Computed values

With r2SCAN+rVV10, we obtain for CdSnSbAs (space group I2_12_12_1) a ⟨q_Bader⟩(Cd) of 0.45 e, a ⟨q_Bader⟩(Sn) of 0.60 e, a ⟨q_Bader⟩(Sb) of -0.37 e and a ⟨q_Bader⟩(As) of -0.68 e.